Calculated properties

formula & symmetry & system & functional & result & measured \\
\hline
Ga₃AsBi₂ & Imm2 & (010) face, 6.5 Å thick film & DFT (PBEsol) & surface energy 0.47 J/m² & - \\
sodium hexafluoroarsenate(V) & - & (001) surface slab, roughly 8 angstroms thick, using the ordered phase's crystallographic axes & DFT (LDA) & VBM depth below vacuum 10.18 eV & - \\
FePt₂Ni & Pmmm & (110) face, 8.6 Å thick film & DFT (PBEsol) & mean density of states in a window of roughly ±0.2 eV centred on E_F 1.112 states/eV per atom; spin polarization near the Fermi level -46.26 %; largest atomic spin magnetic moment 3.094 Bohr magnetons & - \\
alpha-elemental tin & - & (001) face, d_slab = 9.8 Å, hydrogen termination & DFT (LDA) & computed band gap E_g 0.63 eV & bulk Sn (α (gray tin), Fd-3m): band gap 0.0 eV (zero-gap) \\